crystal; symmetry; method; bulk modulus K [GPa]
TiMoBe4; P63/mmc, no. 194; DFT (PBEsol); 164
ordered Mg0.4Cd0.6S; Imm2, no. 44; r2SCAN meta-GGA; 60
Ba2Fe3PdAs4; P42/mcm, no. 132; r2SCAN meta-GGA; 63
Ni9Ge; P4/m, no. 83; DFT (PBEsol); 225
BaNi4O8; R-3m; r2SCAN+U; 98
CeOsIr; Imma, no. 74; r2SCAN meta-GGA; 212
epidote (Ca2FeAl2Si3O12(OH)); -; r2SCAN+U; 120
Ho3Ta5Os8; Pm-3m, no. 221; r2SCAN meta-GGA; 238
K2CoP; Amm2, no. 38; DFT (PBEsol); 24
Ba3Ta4O12; P4/mmm, no. 123; r2SCAN meta-GGA; 204
MoCrAl4; Pmmm, no. 47; r2SCAN meta-GGA; 115
LiCo(PO4)(OH); P-1; r2SCAN+U; 118
Mn2TlAs2; I4/mmm; r2SCAN meta-GGA; 34
ZnNiFeGaO5; P-1, no. 2; r2SCAN+U; 176
K2CoO3; Cmcm, no. 63; r2SCAN+U; 42
Cu4PdAl5O10; C2/m; r2SCAN meta-GGA; 191